Computed values

According to PBEsol on HSE06 geometries, a substitutional cobalt atom in diamond (C) (charge -2, spin 3/2, about Td symmetry, nucleus: C with 4 C at 1.54 Å, 4.62 Å from the atom with the most spin, mean of 4 alike) has a ¹³C Fermi contact term a of 2.93 MHz, an axial component b of the carbon-13 hyperfine tensor (A∥ = a + 2b) of 0.14 MHz and a Voronoi spin population of the atom of 0.002 electrons. At the PBEsol on HSE06 geometries level, silver on the silicon site in 4H-SiC (4H polytype, charge -2, spin 1/2, on the hexagonal site of Si, about C1 symmetry, nucleus: C with 4 Si at 1.87 to 1.90 Å, 2.91 Å from the atom with the most spin) shows a ¹³C Fermi contact term a of 11.0 MHz, an axial component b of the carbon-13 hyperfine tensor (A∥ = a + 2b) of 5.87 MHz and a Voronoi spin population of the atom of 0.051 electrons.